Simulation summary

Q: What does DFT-PBEsol give for Pt6VTa in Pmm2?
A: The density of states within about 0.4 eV of the Fermi level is 0.721 states/eV per atom and the energy of mixing from VPt3 and TaPt3 in the Pmmn structure is 4.905 meV/atom.

Q: What does vdW-DF-C09 give for ordered HfTa0.5Nb1.5C3 in P-3m1?
A: The density of states within about 0.4 eV of the Fermi level is 0.326 states/eV per atom.

Q: What does DFT-r2SCAN give for an Al dopant on a Ga site in SnGaRu2Sc4 in R-3m (1 out of 4)?
A: The density of states within about 0.4 eV of the Fermi level is 0.475 states/eV per atom.

Q: What does DFT-PBEsol give for orthorhombic perovskite RuCaO3?
A: The density of states within about 0.4 eV of the Fermi level is 0.794 states/eV per atom.

Task: estimate the DFT-PBEsol result for a neutral Sc vacancy in Sc2Co3Si in P63/mmc (36-atom cell).
Answer: density of states within about 0.4 eV of the Fermi level 1.067 states/eV per atom

Task: estimate the optB88-vdW result for an I dopant on a Se site (site 1 of 4) in 4H(a)-TaSe2 (1 out of 24).
Answer: density of states within about 0.4 eV of the Fermi level 0.648 states/eV per atom

Q: What does HISS give for a Bi dopant on a Sn site in SnIrRuTi in I-4m2 (1 out of 8)?
A: The density of states within about 0.4 eV of the Fermi level is 0.233 states/eV per atom.

Task: estimate the HISS result for Mo14WTa in P4/mmm.
Answer: density of states within about 0.4 eV of the Fermi level 0.369 states/eV per atom

Q: What does DFT (LDA) give for Ag4TiSc in P4/mmm?
A: The density of states within about 0.4 eV of the Fermi level is 0.580 states/eV per atom, the spin polarisation near the Fermi level is 7.88 % and the largest spin moment on one atom is 0.337 μB.

Q: What does BEEF-vdW give for CoSi in C2/m?
A: The density of states within about 0.4 eV of the Fermi level is 0.594 states/eV per atom.

Q: What does DFT (LDA) give for NbAuAl2 in P4/mmm?
A: The density of states within about 0.4 eV of the Fermi level is 0.399 states/eV per atom.

Task: estimate the r2SCAN+rVV10 result for a Fe dopant on a Hf site in CdI2-type HfTe2 (1 out of 9).
Answer: density of states within about 0.4 eV of the Fermi level 0.263 states/eV per atom, spin polarisation near the Fermi level 9.27 %, net spin moment of the cell 4.84 μB and largest spin moment on one atom 3.676 μB

Q: What does DFT-PBEsol give for a Cu dopant on a Fe site (next to 1 B, 4 Fe, 1 Nb and 4 Ta) in ordered Ta0.5Nb0.5FeB in Amm2 (1 out of 10)?
A: The density of states within about 0.4 eV of the Fermi level is 0.432 states/eV per atom, the spin polarisation near the Fermi level is -14.25 %, the net spin moment of the cell is 16.82 μB and the largest spin moment on one atom is 2.150 μB.

Q: What does DFT-r2SCAN give for a Cu dopant on a Ni site in NiPdK2H6 in P-3m1 (1 out of 6)?
A: The density of states within about 0.4 eV of the Fermi level is 0.100 states/eV per atom.

Q: What does optB88-vdW give for δ′-Ti2N?
A: The density of states within about 0.4 eV of the Fermi level is 0.497 states/eV per atom.

Task: estimate the DFT-HSE06 result for a neutral Se vacancy (site 1 of 2) in Sc5AsSe4 in Immm (30-atom cell).
Answer: density of states within about 0.4 eV of the Fermi level 0.451 states/eV per atom

Task: estimate the HSE12s result for a C dopant on a P site in Ba4GeP in P4/mmm (1 out of 4).
Answer: density of states within about 0.4 eV of the Fermi level 0.446 states/eV per atom

Q: What does HISS give for a neutral Hf interstitial in Hf2NbAl in Cmcm (32-atom cell)?
A: The density of states within about 0.4 eV of the Fermi level is 0.636 states/eV per atom.

Task: estimate the r2SCAN+rVV10 result for a neutral vacant Y site in Ga3NiY3Si2 in P31m (27 atoms per supercell).
Answer: density of states within about 0.4 eV of the Fermi level 0.377 states/eV per atom

Task: estimate the LAK result for Rh2RuFeLa4Ge8 in Cm.
Answer: density of states within about 0.4 eV of the Fermi level 0.378 states/eV per atom

Q: What does DFT-r2SCAN give for Ti5Ge3 in Fmmm?
A: The density of states within about 0.4 eV of the Fermi level is 0.990 states/eV per atom.

Q: What does GAM give for Mo substituting for Ta (site 3 of 4) in TaW in P-1 (1 in 16)?
A: The density of states within about 0.4 eV of the Fermi level is 0.718 states/eV per atom.

Q: What does DFT-r2SCAN give for In substituting for Si (site 2 of 2) in Pd2Si in P31m (1 in 9)?
A: The density of states within about 0.4 eV of the Fermi level is 0.246 states/eV per atom.

Task: estimate the AM05 result for V substituting for Pt in PtMn in P4/mmm (1 in 16).
Answer: density of states within about 0.4 eV of the Fermi level 0.729 states/eV per atom, spin polarisation near the Fermi level 5.34 %, net spin moment of the cell 1.179 μB and largest spin moment on one atom 3.347 μB

Q: What does DFT-PBEsol give for a neutral Zn-on-Ni antisite in SrCaNiZn in R3m (28-atom cell)?
A: The density of states within about 0.4 eV of the Fermi level is 0.698 states/eV per atom.

Task: estimate the DFT-r2SCAN result for a Bi dopant on a Ta site (site 4 of 4) in a sheet of WTa4Se10 (1 out of 8).
Answer: density of states within about 0.4 eV of the Fermi level 0.398 states/eV per atom

Q: What does HISS give for a neutral vacant P site (next to 3 Cu) in CuAuCa2P2 in P-6m2 (24 atoms per supercell)?
A: The density of states within about 0.4 eV of the Fermi level is 0.201 states/eV per atom.

Task: estimate the DFT (LDA) result for a Mn dopant on a Ni site (site 1 of 2) in Ni4BaO8 in R-3m (1 out of 8) (remark: doubtful: the cells may differ in a second way, such as a distortion that only some of them made, so their differences needn't come from the stated change).
Answer: density of states within about 0.4 eV of the Fermi level 0.592 states/eV per atom and spin polarisation near the Fermi level 22.49 %

Q: What does optB88-vdW give for a Lu dopant on an Y site in Cu2Ir7Y2La in C2/m (1 out of 6)?
A: The density of states within about 0.4 eV of the Fermi level is 0.724 states/eV per atom.

Q: What does r2SCAN+D3(BJ)-ATM give for a neutral vacant Ge site (8-fold site) in Zr5Ge4 in P63/mcm (36 atoms per supercell)?
A: The density of states within about 0.4 eV of the Fermi level is 0.497 states/eV per atom.

Task: estimate the mBEEF result for MnV2Ti in Immm.
Answer: density of states within about 0.4 eV of the Fermi level 0.969 states/eV per atom

Q: What does DFT-HSE06 give for CoFe11 in P-6m2?
A: The density of states within about 0.4 eV of the Fermi level is 0.821 states/eV per atom, the shear modulus (Hill average) is 204.3 GPa, the Young's modulus (Hill average) is 507.2 GPa, the elastic constant C11 is 613.2 GPa, the elastic constant C12 is 208.6 GPa and the elastic constant C13 is 159.9 GPa.